Calculated properties

6H-SiC(0001) contacted by Y₃Si₅
functional: r2SCAN with HSE06 band edges
remark: this method failed its lab check
Schottky barrier height for electrons: 0.83 eV
Schottky barrier height for holes: 2.08 eV